Compound, Symmetry, System, Functional, Remark, Result
BaPtBiO6, P312, -, r²SCAN, -, D(E) averaged from about 0.2 eV below to about 0.2 eV above EF 0.859 states/eV per atom
Ba2IrO4, I4/mmm, -, HSE, -, D(E) averaged from about 0.2 eV below to about 0.2 eV above EF 0.395 states/eV per atom
FeRh4AgGa2, P4/mmm, -, r²SCAN, -, D(E) averaged from about 0.2 eV below to about 0.2 eV above EF 0.411 states/eV per atom; spin polarisation of the electronic states near the Fermi level -31.88 %; maximum site-projected spin moment 3.398 μB
Cu3Ge, Pm-3m, +1.5% shear strain between [001] and [110], MS1, -, D(E) averaged from about 0.2 eV below to about 0.2 eV above EF 0.299 states/eV per atom; average band velocity magnitude at EF 10.12 10⁵ m/s; ΔE vs. the undeformed cell 0.571 meV atom⁻¹; shearing stress (τ) 1.012 GPa
La3B2C2N2, C2/m, -1% biaxial strain in the (100) plane, WC, -, D(E) averaged from about 0.2 eV below to about 0.2 eV above EF 0.221 states/eV per atom
A15 V3Au, Pm-3n, -, r²SCAN, -, D(E) averaged from about 0.2 eV below to about 0.2 eV above EF 1.625 states/eV per atom
PtAg3Cu4, Pmm2, +0.75% biaxial strain in the (010) plane, r²SCAN, -, D(E) averaged from about 0.2 eV below to about 0.2 eV above EF 0.232 states/eV per atom; ΔE vs. the undeformed cell 0.761 meV atom⁻¹; average in-plane stress (tensile positive) 0.981 GPa
Ta3Ni4, I4/mmm, -, GGA-PBEsol, -, D(E) averaged from about 0.2 eV below to about 0.2 eV above EF 0.501 states/eV per atom
Co2C, Pnnm, +1.6% uniaxial strain along [001], DFT-LDA, -, D(E) averaged from about 0.2 eV below to about 0.2 eV above EF 0.943 states/eV per atom
HfNbSnS6, R3, -, DFT-LDA, -, D(E) averaged from about 0.2 eV below to about 0.2 eV above EF 0.242 states/eV per atom
LiAu2Al, Fm-3m, -, DFT-LDA, -, D(E) averaged from about 0.2 eV below to about 0.2 eV above EF 0.242 states/eV per atom; average band velocity magnitude at EF 12.96 10⁵ m/s
Cu7Cd, Fm-3m, at 20 GPa, HSE, -, D(E) averaged from about 0.2 eV below to about 0.2 eV above EF 0.213 states/eV per atom
Sr2MoAgO6, C2/m, -, r²SCAN-L, -, D(E) averaged from about 0.2 eV below to about 0.2 eV above EF 0.391 states/eV per atom
Pt2AgCu3Al2, R3m, -, optB88-vdW, -, D(E) averaged from about 0.2 eV below to about 0.2 eV above EF 0.285 states/eV per atom
KBaTa2O6, Fm-3m, -, GGA-PBEsol, -, D(E) averaged from about 0.2 eV below to about 0.2 eV above EF 0.162 states/eV per atom; GH 115.1 GPa; Young's modulus (Voigt–Reuss–Hill average) 290.0 GPa; c11 414.5 GPa; c12 94.82 GPa; c44 92.13 GPa
RhAg3Cu4, P2/m, "+2.4% biaxial strain in the (001) plane, other dimensions held", GGA-PBEsol, -, D(E) averaged from about 0.2 eV below to about 0.2 eV above EF 0.504 states/eV per atom; ΔE vs. the undeformed cell 16.75 meV atom⁻¹; average in-plane stress (tensile positive) 7.509 GPa
ZrPtAl, P-62m, "-3% uniaxial strain along [1-100], other dimensions held", MS-B86bl, "doubtful: the average over energy may be far from the value at the Fermi level itself, and can even change the other way", D(E) averaged from about 0.2 eV below to about 0.2 eV above EF 0.648 states/eV per atom
WMo, Cmm2, "+3% biaxial strain in the (001) plane, other dimensions held", GGA-PBEsol, -, D(E) averaged from about 0.2 eV below to about 0.2 eV above EF 0.583 states/eV per atom; ΔE vs. the undeformed cell 54.48 meV atom⁻¹; average in-plane stress (tensile positive) 17.72 GPa
VHg, Pm-3m, -, AM05, not the ground state, D(E) averaged from about 0.2 eV below to about 0.2 eV above EF 1.271 states/eV per atom; average band velocity magnitude at EF 2.188 10⁵ m/s; spin polarisation of the electronic states near the Fermi level 20.00 %; maximum site-projected spin moment 0.877 μB
Pb2Ge3, R3m, -, GGA-PBEsol, -, D(E) averaged from about 0.2 eV below to about 0.2 eV above EF 0.170 states/eV per atom
Hf5C4O, R-3m, -3% uniaxial strain along [11-20], HSE12, -, D(E) averaged from about 0.2 eV below to about 0.2 eV above EF 0.224 states/eV per atom
LaOs2Zn2C, P4/mmm, -, vdW-DF-cx, -, D(E) averaged from about 0.2 eV below to about 0.2 eV above EF 0.535 states/eV per atom; GH 102.8 GPa; Young's modulus (Voigt–Reuss–Hill average) 260.1 GPa; c11 416.5 GPa; c12 105.0 GPa; c13 94.86 GPa
Ni2Se3, R-3, "-1.5% biaxial strain in the (0001) plane, other dimensions held", LAK, -, D(E) averaged from about 0.2 eV below to about 0.2 eV above EF 0.578 states/eV per atom
CoPt2PdSi4, Pm, -, WC, "doubtful: the average over energy may be far from the value at the Fermi level itself, and can even change the other way", D(E) averaged from about 0.2 eV below to about 0.2 eV above EF 0.254 states/eV per atom